First-principles data

crystal	symmetry	system	theory	remark	substitution energy E_sub [eV]
Sc2IrAg	P4/mmm	point defect Ru(Ir), 1 of 8 replaced	GGA-PBEsol	-	0.82
Ti2AlC MAX phase	-	point defect Ag(Al), 1 of 8 replaced	GGA-PBEsol	-	1.23
LaNiO3	R-3c	P substituting for Ni, 1 in 8	r²SCAN	-	-5.61
Ga5As4Sb	Cm	point defect Al(Ga) (site 2 of 5), 1 of 15 replaced	AM05	doubtful: it includes the strain energy of another functional's geometry	-0.11
Ba2Ir2BSn2	C2/m	Ru substituting for Ir, 1 in 8	OFR2	doubtful: it includes the strain energy of another functional's geometry	0.73
KMgTlSiTe4	I222	point defect Ag(Mg), 1 of 4 replaced	LDA	doubtful: it includes the strain energy of another functional's geometry	2.58
Y2Pd3AgAl4	C222	point defect In(Pd) (4-fold site), 1 of 9 replaced	GGA-PBEsol	-	0.91
chalcopyrite MgSnSb2	-	point defect In(Mg), 1 of 10 replaced	optB86b-vdW	doubtful: it includes the strain energy of another functional's geometry	0.62
PtN2	Pa-3	Ni substituting for N, 1 in 16	PET-OMat-S (machine-learned potential)	-	3.36
In5As2Sb3	Cm	point defect Si(Sb) (site 2 of 3), 1 of 9 replaced	PET-MAD-S 1.6 (machine-learned potential)	-	1.08
Bi3Sb3S4Te5	P1	Si substituting for Bi (next to 3 S and 3 Te), 1 in 6	BEEF-vdW	doubtful: it includes the strain energy of another functional's geometry	0.28
TiIrP	P31m	point defect S(P) (9-fold site), 1 of 9 replaced	WC	doubtful: it includes the strain energy of another functional's geometry	0.83
Heusler MnCo2Si	Fm-3m	point defect Mg(Si), 1 of 8 replaced	r²SCAN	-	2.38
La3BiO7	Cmcm	point defect Ba(La) (7-fold site), 1 of 12 replaced	GGA-PBEsol	doubtful: two programs disagree under PBEsol	4.25
As2SSe2	P-1	point defect Sn(As) (next to 3 Se), 1 of 12 replaced	rev-vdW-DF2	doubtful: it includes the strain energy of another functional's geometry	-0.35
Ti8C5	R-3m	Al substituting for Ti (3-fold site), 1 in 16	HSE	-	1.08
HfRh6Si4	P-6m2	point defect Ir(Rh) (5-fold site), 1 of 18 replaced	MACE-MPA-0 (machine-learned potential)	-	0.32
Ta4TiC5	R-3m	point defect B(C) (site 2 of 3), 1 of 20 replaced	r²SCAN+SOC	doubtful: it includes the strain energy of another functional's geometry	0.11
Hf5Se4	I4/m	point defect Br(Se), 1 of 12 replaced	GGA-PBEsol	-	1.19
Ta5VSn2	P-4m2	Mn substituting for V, 1 in 4	HSE	doubtful: it includes the strain energy of another functional's geometry	-0.15
TaMn2Ga	P4/mmm	point defect Li(Ga), 1 of 8 replaced	PET-OMat-S (machine-learned potential)	-	1.53
Na3InCl6	R-3	point defect Se(Cl), 1 of 18 replaced	GGA-PBEsol	-	2.93
YMo2Si2C	P4/mmm	point defect Ga(Si), 1 of 16 replaced	r²SCAN+SOC	doubtful: it includes the strain energy of another functional's geometry	0.26
stannite Cu2ZnGeS4	-	point defect W(Cu), 1 of 8 replaced	PET-OMat-S (machine-learned potential)	-	3.14